First-principles data

Q: What does HSE06 on r2SCAN geometries give for a Zn atom (bonded to 4 O; 2.96 Å from the defect) at an O vacancy holding one H (charge -1; as H on metal; the missing O was bonded to 4 Zn; nearest metals Zn at 1.6 Å, Zn at 1.7 Å, Zn at 1.7 Å, Zn at 2.2 Å and Zn at 3.5 Å) in gallium zinc oxide (amorphous, 1 Ga per 5 Zn) (remark: such values missed their lab check; a learned potential made the glass; metals trap two of the electrons, and in HSE06 such forms are almost never as stable as charge +1)?
A: The ⁶⁷Zn NQCC (C_Q) is 32.4 MHz.

Task: estimate the LAK on r2SCAN geometries result for a Zn atom (bonded to 4 O at 1.95 to 1.98 Å) in gallium zinc oxide (amorphous, 1 Ga per 2 Zn) (defect-free, quenched sample 4) (remark: such values missed their lab check; a learned potential made the glass; the sign means little, as η is near 1).
Answer: ⁶⁷Zn NQCC (C_Q) 10.6 MHz